First-principles data

With optB86b-vdW, we obtain for WSe2 (P-62c) a barrier to sliding of 0.14 meV/Å² and a barrier to sliding, at the harder gap if there are two of 0.14 meV/Å². Calculations on MgCdCl4 (P2/m) with r2SCAN+rVV10 yield a formation energy of -1.8 eV per atom. With the study of a defect (r2SCAN+rVV10, against HSE06's band edges), we obtain for a substitutional P impurity at the S site in orthorhombic LiCu₃SiS₄ (#62) a defect's formation energy in mid-gap, under the growth that favours it of 0.29 eV. With r2SCAN meta-GGA, we obtain for the (010) surface of Ho3Ir (Pnma) a surface energy of 1.1 J/m². Calculations on the (10-10) surface of 4H-Ag (P63/mmc) with r2SCAN meta-GGA yield a work function of 4.3 eV. When Ag (phase not stated) is measured, the work function is 4.5 eV (approximate value, before Cs deposition). With vdW-DF-cx, we obtain for monoclinic BaCCl (#12) a formation energy of -1.4 eV per atom. Calculations on ATO-type SiO2 with 6 NH bridges with r2SCAN-D4 yield a stiffness under even strain of 32.7 GPa. Calculations on triclinic RbVO₂(IO₃)₂ (#2) with r2SCAN meta-GGA yield a volume of 16 Å³ per atom. With r2SCAN meta-GGA, we obtain for TlAlF4 (I4/mcm) a density of 6.20 g/cm³, an energy above competing phases of -20 meV/atom and a cohesive energy of 4.78 eV/atom. Experimentally, TlAlF4 (tetragonal, P4/mmm) has a density of 6.09 g/cm³. Calculations on Heusler YPd₂Bi with r2SCAN meta-GGA yield a density of 10.36 g/cm³, an energy above competing phases of 107 meV/atom, a cohesive energy of 4.41 eV/atom and a states at Fermi level of 0.27 per eV per atom. With r2SCAN meta-GGA, we obtain for trigonal PaAlSi₂ (#164) a magnetic moment of 0.0 μB per atom. Calculations on the HO-Si(O)-CH₂-Si-NH₂ dimer configuration at an applied strain of +1% with VASP (PBE, half hole) yield a N 1s shift of -0.50 eV and a Si 2p shift of the right atom of 0.76 eV. Calculations on germanium containing 10^20.02 gallium atoms per cm³ and grown at 650 °C with VASP (PBEsol with hybrid band edges) yield a log10 of the holes per cm³ of 20.02, an acceptor level of 0.00817 eV and a log10 of the compensating charge per cm³ of 12.25. Calculations on P-doped Ge(001) with −2% applied strain in Se ambient (Δμ_Se = −0.1 eV) with our DFT code (LDA) yield a surface energy of 0.501 J/m², a mean surface stress of 1.20 N/m, a distance to a phase boundary of 0.55 eV and a segregation energy of 0.0171 eV. Calculations on Be3Te2Se (Cmc21) (temperature: 300, carriers: holes, doping: 19) with AMSET in r2SCAN with spin-orbit coupling yield a mobility of holes at 300 K by AMSET of 324 cm²/(V s), a Seebeck coefficient with 10¹⁹ holes per cm³ at 300 K by AMSET of 220 μV/K and a peak power factor with holes at 300 K by AMSET of 12.4 μW/(cm K²). With our DFT code (PBEsol), we obtain for Si: silicon with 2 Al and 1 P added, and 4 Si removed, in charge state −2, structure 3bbe54 an energy from the start of -0.31 eV.